DFT results

1. Al2Si2P3Br3 [P31m], sheet, 2 layers: sX-LDA (remark: doubtful) ionization energy 6.57 eV
2. Mg2TaN3, (100) film, about 10 Å thick ({11-20} on the underlying hexagonal axes), with Ca for the outermost Mg: r²SCAN ionization energy 3.01 eV
3. (001) At4Ba4Pb surface [C2/m, monoclinic], 10.6 Å slab: N12-SX ionization energy 3.26 eV
4. (100) Bi2S2Se surface [Immm, orthorhombic], 12.2 Å slab: HSE06 ionization energy 5.61 eV